Relaxed structures from a DFT study of a Ga vacancy near the interface of Al2O3 on As-terminated In0.5Ga0.5As(001)

They can include metastable forms and reference structures, such as a clean host or a free molecule. Learned potentials proposed many of the starting structures, and made any amorphous part.

A periodic cell (Al116As112Ga47H8In48O162, charge -2, net moment 1 μB), relaxed in HSE06:
493
Lattice="11.849 11.7451 0 -11.849 11.7451 0 -0.5169 -0.4714 31.2563" pbc="T T T"
As 4.142 4.716 0.171
As -10.881 12.476 0.244
As 0.949 12.51 0.242
As -3.916 13.782 0.222
As 7.938 13.812 0.24
As 4.143 16.472 0.215
H 5.238 5.756 0.34
As -3.736 7.703 0.266
As -3.718 19.533 0.259
As -1.184 4.831 0.4
As -1.169 16.686 0.393
H 5.249 17.503 0.389
As 0.673 6.508 0.505
As 0.719 18.319 0.52
As -8.371 9.38 0.643
As 3.461 9.365 0.641
As -2.259 9.652 0.631
As 9.626 9.722 0.646
In -0.018 14.592 1.521
In -0.017 2.758 1.567
In -6.055 8.73 1.572
In 5.788 8.717 1.568
Ga -9.129 11.519 1.644
Ga 2.66 11.485 1.632
Ga -3.352 11.716 1.699
In 5.719 14.695 1.683
Ga 8.539 11.752 1.767
In -6.071 14.811 1.771
Ga 2.653 5.725 1.891
Ga -2.837 5.917 1.871
In -0.157 8.615 1.897
Ga 2.63 17.477 1.943
Ga -2.92 17.699 1.864
In -0.144 20.389 1.929
As -1.677 13.032 2.949
As -7.651 13.071 3.038
As 4.117 13.071 3.028
As -4.464 4.403 3.123
As 10.106 13.144 3.117
As -4.255 16.046 3.146
As 4.229 7.167 3.194
As -4.609 10.185 3.217
As 7.258 10.176 3.21
As 4.198 18.956 3.196
As 1.455 4.111 3.291
As 1.401 10.131 3.316
As 1.389 15.901 3.329
As 1.429 21.907 3.312
As -1.701 7.276 3.518
As -1.699 19.029 3.499
In 5.664 11.667 4.64
Ga 8.705 14.575 4.598
In -5.979 17.396 4.597
Ga 2.834 8.623 4.675
In -0.273 11.624 4.685
In 11.617 11.633 4.681
Ga -8.934 14.477 4.687
Ga 2.818 14.474 4.688
In 5.722 17.473 4.702
Ga 2.811 20.398 4.709
In -0.099 5.639 4.76
Ga 8.669 8.734 4.774
Ga -3.184 8.77 4.764
In -6.09 11.745 4.755
In -0.228 17.348 4.879
As -4.309 13.192 5.98
As -7.695 10.174 6.14
As 4.133 10.164 6.145
As -10.393 13.047 6.132
As 7.327 13.102 6.09
As -1.986 15.87 6.052
As -7.578 15.956 6.144
As -1.799 4.241 6.164
As -4.552 7.231 6.167
As 1.478 7.167 6.172
As -1.818 10.196 6.23
As 10.06 10.192 6.202
As 1.382 13.069 6.154
As 4.166 15.962 6.165
As -4.527 18.947 6.169
As 1.442 18.92 6.161
In -0.265 14.635 7.546
In -0.145 2.778 7.591
Ga 2.859 5.679 7.581
Ga -3.161 5.76 7.611
In -6.126 8.714 7.644
In -0.172 8.661 7.589
In 5.744 8.687 7.608
Ga -9.052 11.594 7.647
Ga 2.747 11.603 7.622
Ga -3.265 11.692 7.599
Ga 8.687 11.655 7.615
In -5.959 14.435 7.56
In 5.763 14.526 7.638
Ga -3.054 17.454 7.581
Ga 2.78 17.455 7.62
In -0.167 20.405 7.617
As -4.515 4.287 9.1
As 1.441 4.263 9.061
As -1.782 7.212 9.09
As 4.16 7.184 9.064
As -10.428 10.128 9.109
As 1.409 10.12 9.101
As -4.506 10.153 9.114
As 7.337 10.172 9.085
As -7.657 13.08 9.085
As -1.779 13.081 9.054
As 4.149 13.06 9.102
As 10.082 13.091 9.072
As -4.496 16.029 9.076
As 1.403 15.996 9.073
As 4.141 18.931 9.074
As -1.789 18.977 9.107
In -0.182 -0.131 10.545
Ga -3.116 2.821 10.53
Ga 2.811 2.802 10.53
In -0.198 5.7 10.524
In 5.734 5.717 10.542
Ga 2.783 8.617 10.535
In -0.201 11.627 10.523
Ga -3.116 14.562 10.506
Ga 2.777 14.556 10.54
In -0.212 17.456 10.533
Ga -3.147 8.699 10.575
Ga 8.708 8.716 10.57
In -6.087 11.612 10.589
In 5.76 11.611 10.585
In 5.706 17.483 10.569
Ga 2.778 20.367 10.557
As -1.752 4.219 12.049
As -4.541 7.212 12.02
As 1.377 7.161 12.006
As -7.658 10.063 12.003
As 4.189 10.059 11.993
As -1.756 10.171 12.048
As -10.451 13.127 11.992
As -4.473 13.142 12.019
As 1.384 13.118 11.995
As 7.369 13.142 12.021
As -1.763 15.963 12.047
As 1.371 18.906 12.017
As -4.544 18.967 12.005
As 4.144 4.258 12.058
As 10.088 10.183 12.058
As 4.133 15.997 12.067
Ga -9.05 11.594 13.319
Ga 2.797 11.593 13.312
Ga -3.184 5.706 13.415
Ga -3.185 17.458 13.403
Ga 2.688 5.673 13.494
In -0.176 8.655 13.492
Ga -3.085 11.724 13.486
Ga 8.766 11.732 13.497
In -6.046 14.581 13.535
In 5.797 14.583 13.543
Ga 2.681 17.421 13.504
In -0.18 20.402 13.499
In -0.153 2.791 13.593
In -6.092 8.643 13.586
In 5.758 8.64 13.578
In -0.163 14.541 13.589
As -10.419 10.244 14.829
As 1.433 10.24 14.825
As -7.697 13.004 14.802
As 4.149 12.999 14.801
As -1.865 7.148 14.872
As 4.019 7.134 14.945
As -4.437 10.263 14.898
As 7.407 10.265 14.896
As -1.871 18.895 14.872
As 4.018 18.88 14.951
As 1.395 4.243 15.148
As -4.534 4.409 15.06
As -1.707 13.088 15.145
As 1.389 15.985 15.149
As -4.535 16.159 15.052
As -1.705 1.348 15.15
Ga -3.056 8.779 16.313
Ga 8.79 8.782 16.313
Ga -8.997 8.868 16.301
Ga 2.853 8.866 16.297
In -6.215 11.545 16.368
In 5.631 11.544 16.369
Ga -9.059 14.272 16.425
Ga 2.788 14.273 16.424
Ga -3.14 2.934 16.469
In -0.317 5.791 16.478
Ga -3.142 14.678 16.458
In -0.32 17.538 16.477
In 5.526 5.723 16.565
In -11.928 11.515 16.611
In -0.079 11.515 16.605
In 5.523 17.468 16.57
As -5.268 7.978 17.518
As 0.741 7.987 17.504
As 6.58 7.979 17.516
As 0.738 19.734 17.505
H -3.414 12.079 17.735
H 8.433 12.075 17.739
As -9.721 12.321 17.793
As 2.128 12.319 17.79
As -4.524 13.114 17.76
As 7.325 13.111 17.763
As -7.272 15.265 17.772
As 4.577 15.262 17.771
As -1.2 9.473 17.92
As -7.151 9.604 17.88
As 4.696 9.602 17.879
As -1.204 21.219 17.924
As -1.855 4.519 18.253
As -1.856 16.263 18.251
H 1.055 7.686 18.956
H 1.052 19.433 18.956
Al 3.01 3.958 19.444
Al 3.011 15.703 19.444
O -2.248 11.517 19.748
O 1.411 4.669 19.758
O -4.965 5.905 19.834
O 9.601 11.517 19.751
O 1.412 16.415 19.758
O -4.965 17.651 19.832
Al -0.166 3.755 19.868
Al -4.93 7.849 19.909
Al 6.919 7.849 19.908
Al -0.165 15.501 19.866
O -0.006 1.968 19.971
Al -3.21 5.718 19.98
O -0.005 13.714 19.969
Al -3.209 17.463 19.978
Al -10.282 12.802 20.083
Al 1.568 12.803 20.08
O -4.903 9.619 20.198
O 6.946 9.618 20.199
Al -4.381 13.493 20.184
Al 7.468 13.491 20.186
O -7.332 12.109 20.321
O 4.517 12.107 20.321
O -3.072 7.492 20.403
O -3.073 19.237 20.404
Al -1.448 1.059 20.509
O -2.717 2.342 20.53
Al -3.519 10.681 20.517
Al 8.33 10.679 20.52
Al -1.448 12.806 20.506
O -2.717 14.088 20.528
O 3.824 5.172 20.565
Al -6.229 10.824 20.605
Al 5.62 10.823 20.607
O 3.825 16.917 20.564
O -9.103 14.251 20.664
O 2.747 14.25 20.661
O -5.743 14.544 20.711
O 6.106 14.541 20.712
Al -7.345 13.722 20.755
Al 4.504 13.72 20.755
Al -6.37 5.753 20.879
Al 5.479 5.753 20.877
O -4.73 11.917 20.937
O 7.119 11.916 20.941
Al 2.135 5.845 21.046
Al 2.136 17.591 21.046
O -6.394 7.518 21.091
O 5.454 7.518 21.09
O -10.727 11.629 21.283
O 1.124 11.629 21.281
O 2.637 7.526 21.404
O 2.637 19.272 21.404
O -0.7 3.872 21.595
O -3.104 4.964 21.61
O 0.396 6.391 21.6
O -0.698 15.618 21.594
O -3.102 16.711 21.608
O 0.398 18.135 21.602
Al -2.013 8.256 21.663
Al -2.013 20.001 21.665
O -0.311 8.89 21.845
O -0.312 20.635 21.848
O -2.714 9.886 21.877
O 9.134 9.885 21.881
Al -2.511 3.329 22.022
Al -7.704 8.326 22.008
Al 4.144 8.324 22.009
O -7.116 10.043 22.008
O 4.734 10.041 22.01
Al -2.51 15.075 22.02
O -1.351 0.75 22.287
O -1.349 12.495 22.284
O -5.606 5.129 22.405
Al 1.084 7.858 22.381
Al 0.64 10.405 22.367
O -5.604 16.877 22.404
Al 1.085 19.603 22.383
Al 0.639 22.15 22.37
O 1.995 4.769 22.502
O -7.429 14.409 22.494
O 4.42 14.406 22.495
Al -5.664 15.076 22.461
Al 6.184 15.073 22.462
O 1.998 16.515 22.502
Al 0.196 4.99 22.632
Al 0.199 16.734 22.632
Al 2.718 3.2 22.727
O -4.048 14.303 22.653
O 7.8 14.301 22.655
Al 2.72 14.946 22.729
Al -3.926 5.897 22.925
Al -3.923 17.643 22.923
O -2.581 7.175 22.986
O -9.923 9.404 23.026
O 1.926 9.404 23.025
O -2.581 18.92 22.988
Al -2.119 10.858 23.225
Al 9.73 10.856 23.229
Al -0.429 1.854 23.332
O 1.243 2.435 23.296
Al -0.427 13.599 23.329
O 1.245 14.182 23.296
Al -7.057 10.983 23.574
Al 4.792 10.98 23.576
O -1.74 3.007 23.676
O -7.747 7.725 23.712
O 4.103 7.725 23.713
O -1.737 14.753 23.674
O -0.446 10.729 23.82
O -5.958 12.497 23.75
O 5.891 12.493 23.754
O -0.446 22.474 23.824
O -3.384 11.774 24.015
O 8.465 11.771 24.018
Al -4.381 13.235 24.022
Al 7.468 13.233 24.024
O 1.239 7.302 24.076
O -8.31 12.263 24.112
O 3.539 12.26 24.113
O 1.241 19.047 24.078
O -4.767 7.049 24.233
O -4.765 18.79 24.241
O -0.404 5.178 24.315
O -5.729 14.901 24.309
O 6.119 14.896 24.312
O -0.398 16.921 24.316
O -3.533 4.857 24.388
O -5.724 10.011 24.363
O 6.125 10.007 24.367
Al -7.213 13.691 24.435
Al 4.636 13.687 24.436
O -3.529 16.602 24.384
O -2.809 9.443 24.514
O 9.04 9.44 24.52
O 3.224 3.297 24.604
Al -3.053 7.722 24.622
Al -9.271 8.573 24.557
Al 2.577 8.57 24.556
O 3.227 15.04 24.607
Al -3.047 19.462 24.628
Al -6.466 7.177 24.781
Al 5.385 7.179 24.784
O -8.087 9.971 24.84
O 3.762 9.969 24.843
Al -1.886 4.294 24.904
Al -1.884 16.04 24.901
O -0.01 1.394 24.996
Al 7.703 10.449 24.955
Al -4.146 10.451 24.951
O -0.008 13.138 24.993
Al -5.174 4.631 25.103
Al -5.171 16.381 25.1
Al 1.537 2.389 25.199
Al 1.538 14.132 25.199
O 5.105 5.474 25.257
Al 0.817 6.098 25.311
O 5.105 17.218 25.256
Al 0.82 17.846 25.315
Al -11.974 11.462 25.401
Al -0.125 11.461 25.397
Al 3.024 11.447 25.668
Al -8.823 11.451 25.667
Al 3.59 4.61 25.803
O -3.96 13.412 25.811
O 7.892 13.411 25.814
Al 3.59 16.354 25.808
O 2.47 5.899 25.929
O -10.489 10.742 25.935
O 1.358 10.738 25.934
O 2.472 17.644 25.936
O -2.281 6.984 25.952
Al -6.533 9.84 25.985
Al 5.315 9.841 25.987
O -2.266 18.725 25.954
O 0.985 3.678 26.226
O 0.992 15.42 26.23
O -6.531 8.082 26.308
O 5.322 8.085 26.311
O 2.227 8.431 26.31
O -9.383 13.048 26.273
O 2.466 13.044 26.274
O -6.912 13.732 26.256
O 4.938 13.721 26.258
O 2.23 20.181 26.311
O -1.991 3.451 26.45
O -1.991 15.196 26.443
O -1.52 11.798 26.477
O 10.33 11.799 26.483
Al -2.333 1.669 26.614
O -4.741 10.232 26.583
O 7.105 10.241 26.588
Al -2.335 13.413 26.608
O -5.03 15.848 26.746
O 6.812 15.841 26.75
Al -5.3 14.085 26.767
Al 6.549 14.08 26.765
O 0.291 6.721 26.883
O -7.427 11.111 26.862
O 4.419 11.108 26.867
O 0.301 18.465 26.89
Al -1.267 7.548 27.242
O -0.706 9.249 27.26
Al 1.137 9.547 27.337
Al -1.258 19.292 27.252
O -0.7 20.996 27.265
Al 1.142 21.3 27.342
O 3.493 3.857 27.445
O 3.505 15.597 27.449
Al 2.136 6.972 27.475
Al -8.355 13.782 27.536
Al 3.495 13.778 27.537
Al 2.134 18.726 27.477
Al 1.112 3.663 27.964
Al -6.654 7.609 28.044
Al 5.201 7.612 28.048
Al -1.223 10.824 27.982
Al 10.63 10.824 27.987
Al 1.107 15.402 27.968
O 3.831 6.52 28.237
Al -4.159 10.006 28.248
Al 7.696 10.007 28.25
O 3.823 18.264 28.245
Al -2.157 3.705 28.316
Al -5.099 4.845 28.349
Al -2.16 15.449 28.306
Al -5.092 16.594 28.347
O -2.479 1.933 28.377
O -5.27 6.577 28.419
O 6.587 6.584 28.427
O -3.445 8.452 28.369
O 8.424 8.458 28.354
O -11.383 11.129 28.374
O 0.463 11.123 28.372
O -2.474 13.676 28.368
O -4.953 13.762 28.423
O 6.893 13.761 28.425
O 1.851 2.13 28.605
O 1.779 8.445 28.65
Al -7.098 11.218 28.63
Al 4.751 11.211 28.634
O 1.853 13.869 28.605
O -0.491 4.095 28.674
O 1.668 5.309 28.678
O -2.804 11.109 28.695
O 9.046 11.115 28.701
O -0.495 15.832 28.667
O 1.673 17.024 28.706
O 1.783 20.195 28.652
O -3.391 4.909 28.753
O -1.506 6.745 28.826
O -7.149 9.151 28.767
O 4.7 9.155 28.771
O -3.387 16.657 28.754
O -1.501 18.49 28.835
O -7.395 13.078 28.886
O 4.455 13.075 28.893
Al 3.62 4.888 28.972
O -5.307 11.156 28.988
O 6.547 11.159 28.998
Al 3.602 16.631 28.979
Al -3.41 6.852 29.105
Al -3.403 18.61 29.11
O -8.871 11.036 29.162
O 2.976 11.035 29.167
Al -3.858 12.542 29.209
Al 7.985 12.541 29.208
O -6.425 15.832 29.194
O 5.42 15.834 29.209
Al 1.552 12.198 29.345
Al -0.093 5.719 29.362
Al -10.291 12.204 29.35
Al -0.116 17.438 29.404
Al -8.784 9.279 29.584
Al 3.058 9.277 29.584
Al -6.182 14.089 29.709
Al 5.665 14.095 29.702
H -2.341 9.376 30.458
H 9.531 9.491 30.478

A periodic cell (Al116As112Ga47H8In48O162, charge -3), relaxed in HSE06:
493
Lattice="11.849 11.7451 0 -11.849 11.7451 0 -0.5169 -0.4714 31.2563" pbc="T T T"
As 4.142 4.707 0.168
As -10.882 12.466 0.245
As 0.928 12.483 0.205
As -3.918 13.809 0.224
As 7.937 13.801 0.245
As 4.138 16.448 0.207
H 5.242 5.74 0.346
As -3.729 7.708 0.264
As -3.713 19.526 0.253
As -1.195 4.811 0.397
As -1.197 16.588 0.404
H 5.24 17.48 0.395
As 0.66 6.493 0.511
As 0.676 18.242 0.527
As 3.463 9.34 0.624
As -8.363 9.375 0.645
As -2.253 9.666 0.634
As 9.633 9.71 0.647
In -0.022 2.746 1.57
In -6.046 8.733 1.584
In 5.785 8.703 1.556
Ga 2.619 11.449 1.602
Ga -9.131 11.506 1.65
In -0.176 14.422 1.618
In 5.704 14.667 1.694
Ga 8.539 11.734 1.77
Ga -3.205 11.77 1.82
In -6.06 14.779 1.766
Ga -2.932 17.66 1.843
Ga 2.648 5.718 1.884
Ga -2.843 5.91 1.865
In -0.174 8.609 1.895
Ga 2.605 17.427 1.939
In -0.149 20.34 1.924
As 4.086 13.047 3.017
As -7.655 13.054 3.043
As -4.474 4.39 3.117
As 10.101 13.13 3.12
As 4.202 7.177 3.194
As -4.58 10.176 3.214
As 7.251 10.16 3.208
As -1.937 13.288 3.23
As -4.295 16.061 3.158
As 4.181 18.931 3.178
As 1.452 4.101 3.29
As 1.367 10.132 3.318
As 1.353 15.839 3.295
As 1.418 21.878 3.301
As -1.714 7.263 3.521
As -1.717 18.994 3.491
In -0.355 11.691 4.557
In 5.644 11.655 4.624
Ga 8.695 14.564 4.596
In -6.022 17.402 4.585
Ga 2.802 8.633 4.663
In 11.611 11.607 4.674
In -6.078 11.723 4.746
Ga -8.94 14.463 4.685
Ga 2.788 14.458 4.687
In 5.707 17.461 4.693
Ga 2.804 20.372 4.702
In -0.107 5.631 4.753
Ga 8.659 8.707 4.766
Ga -3.193 8.763 4.776
In -0.231 17.303 4.852
As -4.338 13.193 6.002
As -2.001 15.851 6.049
As -7.702 10.157 6.13
As 4.121 10.154 6.142
As -10.404 13.028 6.128
As 1.355 13.027 6.124
As 7.313 13.086 6.082
As -7.596 15.947 6.15
As 1.425 18.893 6.148
As -1.807 4.23 6.162
As -4.563 7.212 6.166
As 1.463 7.163 6.171
As -1.807 10.209 6.198
As 10.048 10.171 6.197
As 4.153 15.947 6.157
As -4.545 18.931 6.167
In -0.267 14.604 7.52
In -0.154 2.763 7.583
Ga -3.172 5.748 7.609
Ga 2.841 5.671 7.574
In -6.136 8.699 7.638
In -0.192 8.667 7.569
In 5.732 8.677 7.599
Ga -9.063 11.573 7.639
Ga 2.726 11.596 7.605
Ga 8.675 11.64 7.605
Ga -3.27 11.672 7.582
In -5.992 14.413 7.572
In 5.75 14.513 7.629
Ga -3.068 17.438 7.573
Ga 2.768 17.438 7.611
In -0.178 20.381 7.605
As -1.791 13.069 9.046
As -4.526 4.271 9.097
As 1.425 4.252 9.061
As -1.792 7.207 9.084
As 4.147 7.174 9.062
As -10.442 10.108 9.102
As -4.515 10.139 9.109
As 1.397 10.109 9.096
As 7.325 10.16 9.083
As 4.134 13.048 9.096
As -7.686 13.063 9.096
As 10.071 13.077 9.068
As -4.514 16.016 9.074
As 1.389 15.976 9.063
As 4.128 18.918 9.069
As -1.804 18.963 9.104
Ga -3.126 2.809 10.526
Ga 2.789 2.79 10.533
In -0.211 5.694 10.516
In 5.723 5.708 10.536
Ga 2.771 8.609 10.528
In -0.212 11.618 10.512
In 11.658 11.6 10.537
Ga 2.766 14.546 10.533
Ga -3.126 14.551 10.495
In -0.222 17.44 10.522
Ga -3.16 8.687 10.569
Ga 8.698 8.706 10.564
In -6.097 11.598 10.58
In 5.747 11.603 10.576
In 5.695 17.471 10.562
Ga 2.767 20.353 10.552
As -1.763 4.211 12.047
As -4.553 7.199 12.019
As 1.366 7.15 12.004
As -7.67 10.053 12
As 4.178 10.051 11.991
As -1.766 10.161 12.043
As -10.469 13.114 11.996
As -4.484 13.131 12.014
As 1.375 13.107 11.992
As 7.358 13.131 12.02
As -1.773 15.951 12.044
As 1.36 18.891 12.014
As -4.555 18.957 12.004
As 4.131 4.249 12.056
As 10.078 10.173 12.056
As 4.123 15.987 12.065
Ga -9.06 11.584 13.317
Ga 2.788 11.585 13.31
Ga -3.195 5.696 13.412
Ga -3.193 17.449 13.397
Ga 2.678 5.664 13.492
In -0.186 8.647 13.486
Ga -3.094 11.714 13.479
Ga 8.757 11.723 13.493
In -6.056 14.571 13.528
In 5.788 14.575 13.54
Ga 2.672 17.41 13.501
In -0.188 20.392 13.492
In -0.166 2.784 13.593
In -6.103 8.634 13.582
In 5.748 8.633 13.574
In -0.171 14.532 13.583
As -10.429 10.233 14.828
As 1.423 10.231 14.824
As -7.706 12.996 14.802
As 4.141 12.992 14.802
As -1.874 7.139 14.869
As 4.01 7.127 14.945
As -4.447 10.255 14.895
As 7.4 10.257 14.895
As -1.879 18.886 14.87
As -4.543 16.15 15.049
As 4.009 18.87 14.951
As 1.386 4.234 15.149
As -4.543 4.4 15.061
As -1.715 13.079 15.142
As 1.382 15.974 15.15
As -1.714 1.34 15.152
Ga -3.065 8.771 16.309
Ga 8.783 8.772 16.31
Ga -9.005 8.861 16.3
Ga 2.845 8.859 16.297
In -6.222 11.537 16.366
In 5.624 11.536 16.368
Ga -9.066 14.263 16.426
Ga 2.781 14.263 16.427
Ga -3.148 2.925 16.469
In -0.325 5.785 16.475
Ga -3.15 14.668 16.454
In -0.327 17.53 16.474
In 5.52 5.716 16.561
In -11.935 11.507 16.61
In -0.087 11.508 16.603
In 5.517 17.462 16.569
As -5.276 7.973 17.519
As 0.731 7.981 17.506
As 6.573 7.972 17.516
As 0.73 19.725 17.507
H -3.42 12.073 17.739
H 8.428 12.068 17.741
As -9.729 12.311 17.793
As 2.119 12.31 17.792
As -4.529 13.108 17.764
As 7.32 13.103 17.767
As -7.277 15.259 17.771
As 4.572 15.256 17.773
As -1.211 9.466 17.919
As -7.16 9.599 17.879
As 4.689 9.596 17.879
As -1.212 21.211 17.921
As -1.859 4.517 18.257
As -1.86 16.26 18.254
H 1.041 7.677 18.957
H 1.041 19.42 18.958
Al 3.009 3.958 19.445
Al 3.009 15.704 19.445
O 1.411 4.671 19.759
O -4.964 5.907 19.837
O -2.244 11.522 19.75
O 9.606 11.52 19.753
O 1.412 16.418 19.76
O -4.963 17.651 19.834
Al -0.166 3.759 19.87
Al -4.93 7.852 19.91
Al 6.92 7.85 19.907
Al -0.166 15.506 19.869
O -0.004 1.972 19.974
Al -3.21 5.719 19.983
O -0.005 13.72 19.971
Al -3.208 17.463 19.98
Al -10.281 12.804 20.083
Al 1.566 12.806 20.081
O -4.901 9.622 20.197
O 6.95 9.621 20.195
Al -4.378 13.494 20.187
Al 7.472 13.49 20.189
O -7.326 12.111 20.323
O 4.527 12.112 20.318
O -3.072 7.494 20.404
O -3.071 19.238 20.404
Al -1.445 1.063 20.513
O -2.714 2.344 20.534
Al -3.515 10.683 20.517
Al 8.336 10.68 20.519
Al -1.445 12.81 20.51
O -2.715 14.091 20.532
O 3.825 5.174 20.563
Al -6.224 10.828 20.613
Al 5.627 10.827 20.609
O 3.826 16.92 20.564
Al 4.507 13.726 20.749
O -9.103 14.25 20.656
O 2.748 14.25 20.655
O -5.741 14.544 20.712
O 6.112 14.543 20.712
Al -7.345 13.725 20.753
Al -6.37 5.756 20.881
Al 5.48 5.755 20.878
O -4.724 11.919 20.942
O 7.127 11.916 20.946
Al 2.137 5.848 21.045
Al 2.138 17.594 21.048
O -6.393 7.521 21.093
O 5.456 7.521 21.088
O -10.726 11.631 21.284
O 1.122 11.634 21.283
O 2.639 7.53 21.399
O 2.639 19.275 21.406
O -0.699 3.877 21.597
O -3.103 4.967 21.613
O 0.398 6.394 21.6
O -0.697 15.622 21.598
O -3.101 16.712 21.61
O 0.4 18.137 21.607
Al -2.012 8.258 21.664
Al -2.01 20.001 21.665
O -0.31 8.895 21.843
O -0.308 20.637 21.848
O -2.712 9.889 21.878
O 9.139 9.886 21.881
Al -2.508 3.333 22.026
Al -7.703 8.329 22.012
Al 4.146 8.329 22.006
O -7.111 10.046 22.014
O 4.738 10.045 22.008
Al -2.508 15.078 22.026
O -1.347 0.752 22.29
O -1.347 12.502 22.287
O -5.604 5.131 22.406
Al 1.087 7.864 22.376
Al -11.207 10.406 22.372
Al 0.639 10.41 22.37
O -5.603 16.879 22.403
Al 1.088 19.606 22.386
O 1.997 4.773 22.501
O -7.43 14.414 22.491
O 4.422 14.412 22.49
Al -5.664 15.077 22.462
Al 6.187 15.075 22.463
O 2.002 16.518 22.504
Al 0.198 4.994 22.634
Al 0.202 16.735 22.638
Al 2.721 3.207 22.738
O -4.046 14.306 22.656
O 7.804 14.304 22.659
Al 2.725 14.952 22.738
Al -3.924 5.9 22.929
Al -3.921 17.644 22.926
O -2.578 7.177 22.986
O -9.918 9.406 23.027
O 1.93 9.409 23.019
O -2.577 18.921 22.987
Al -2.12 10.858 23.23
Al 9.733 10.856 23.231
Al -0.426 1.856 23.336
O 1.245 2.441 23.298
Al -0.425 13.604 23.335
O 1.247 14.19 23.297
Al -7.054 10.986 23.581
Al 4.797 10.984 23.575
O -1.736 3.011 23.68
O -7.744 7.727 23.714
O 4.104 7.727 23.708
O -1.735 14.758 23.68
O -0.446 10.732 23.822
O -5.956 12.502 23.75
O 5.896 12.498 23.752
O -0.443 22.473 23.826
O -3.384 11.777 24.016
O 8.469 11.775 24.02
Al -4.379 13.239 24.026
Al 7.472 13.236 24.028
O 1.239 7.311 24.07
O -8.307 12.266 24.116
O 3.544 12.264 24.11
O 1.243 19.052 24.081
O -4.764 7.056 24.23
O -4.763 18.795 24.236
O -0.402 5.184 24.316
O -5.73 14.904 24.307
O 6.121 14.898 24.311
O -0.396 16.924 24.321
O -3.531 4.859 24.392
O -5.72 10.017 24.37
O 6.131 10.013 24.364
Al -7.21 13.693 24.439
Al 4.641 13.689 24.44
O -3.529 16.605 24.387
O -2.807 9.447 24.512
O 9.043 9.442 24.516
O 3.226 3.3 24.606
Al -3.05 7.726 24.622
Al -9.267 8.576 24.562
Al 2.579 8.578 24.554
O 3.233 15.044 24.607
Al -3.043 19.464 24.627
Al -6.462 7.18 24.783
Al 5.385 7.18 24.779
O -8.082 9.973 24.844
O 3.768 9.972 24.837
Al -1.883 4.297 24.911
Al -1.883 16.043 24.913
O -0.003 1.39 24.995
Al -4.142 10.456 24.959
Al 7.708 10.451 24.956
O 0.001 13.137 24.993
Al -5.171 4.629 25.108
Al -5.172 16.381 25.102
Al 1.539 2.388 25.205
Al 1.542 14.134 25.202
O 5.104 5.476 25.254
Al 0.814 6.115 25.309
O 5.11 17.22 25.257
Al 0.821 17.851 25.319
Al -11.97 11.46 25.405
Al -0.124 11.463 25.403
Al 3.029 11.45 25.665
Al -8.818 11.453 25.673
Al 3.588 4.614 25.806
O -3.958 13.418 25.811
O 7.893 13.412 25.818
Al 3.593 16.358 25.81
O 2.465 5.9 25.924
O -10.483 10.741 25.935
O 1.365 10.736 25.917
O 2.476 17.648 25.934
O -2.259 18.727 25.95
O -2.277 6.988 25.95
Al -6.527 9.842 25.994
Al 5.32 9.842 25.985
O 0.984 3.674 26.23
O 0.999 15.424 26.23
O -6.525 8.084 26.308
O 5.324 8.086 26.303
O 2.233 8.433 26.305
O -9.378 13.049 26.278
O 2.473 13.046 26.271
O -6.91 13.737 26.256
O 4.944 13.723 26.258
O 2.236 20.181 26.315
O -1.989 3.452 26.455
O -1.519 11.807 26.48
O 10.333 11.802 26.485
O -1.99 15.201 26.456
Al -2.332 1.671 26.622
O -4.735 10.232 26.588
O 7.111 10.237 26.586
Al -2.338 13.421 26.623
O -5.03 15.85 26.746
Al -5.298 14.088 26.771
Al 6.552 14.079 26.776
O 6.815 15.841 26.753
O 0.289 6.734 26.878
O -7.421 11.116 26.865
O 4.428 11.113 26.859
O 0.302 18.473 26.891
Al -1.271 7.558 27.248
O -0.705 9.259 27.258
Al 1.14 9.554 27.332
Al -1.261 19.298 27.256
O -0.695 21.001 27.264
Al 1.147 21.3 27.346
O 3.488 3.86 27.446
O 3.514 15.6 27.447
Al 2.134 6.974 27.475
Al -8.351 13.786 27.545
Al 3.497 13.78 27.541
Al 2.138 18.724 27.483
Al 1.119 3.667 27.967
Al -6.649 7.61 28.046
Al 5.201 7.614 28.042
Al -1.215 10.834 27.991
Al 10.637 10.827 27.992
Al 1.114 15.406 27.97
O 3.832 6.521 28.228
Al 7.706 10.002 28.248
O 3.831 18.263 28.244
Al -2.151 3.704 28.33
O 8.445 8.455 28.339
Al -4.148 10.007 28.256
O 0.48 11.132 28.346
Al -2.155 15.449 28.341
Al -5.089 16.603 28.345
O -2.474 1.932 28.383
Al -5.092 4.849 28.352
O -5.262 6.581 28.416
O 6.59 6.593 28.418
O -3.428 8.452 28.361
O -11.375 11.132 28.372
O -2.468 13.679 28.382
O -4.949 13.757 28.419
O 6.898 13.761 28.434
O 1.855 2.132 28.609
O 1.78 8.449 28.642
Al -7.09 11.227 28.636
Al 4.757 11.21 28.63
O 1.865 13.875 28.601
O -0.484 4.095 28.677
O 1.666 5.32 28.672
O -2.799 11.114 28.699
O 9.051 11.114 28.702
O -0.484 15.838 28.669
O -3.384 16.669 28.748
O 1.681 17.036 28.697
O 1.789 20.197 28.656
O -3.385 4.911 28.754
O -1.5 6.746 28.827
O -7.146 9.151 28.764
O 4.705 9.158 28.759
O -1.491 18.492 28.838
O -7.386 13.085 28.889
O 4.463 13.076 28.89
Al 3.626 4.892 28.977
O -5.303 11.151 28.993
O 6.554 11.154 28.993
Al 3.612 16.631 28.981
Al -3.402 6.857 29.114
Al -3.395 18.612 29.113
O -8.864 11.04 29.164
O 2.986 11.034 29.156
Al -3.859 12.544 29.228
Al 7.986 12.536 29.217
O -6.422 15.84 29.185
O 5.427 15.837 29.209
Al -0.09 5.719 29.37
Al -10.286 12.205 29.357
Al 1.561 12.2 29.351
Al -0.104 17.444 29.402
Al -8.777 9.282 29.589
Al 3.062 9.277 29.578
Al -6.167 14.099 29.719
Al 5.666 14.097 29.712
H -2.299 9.36 30.468
H -2.309 21.235 30.482
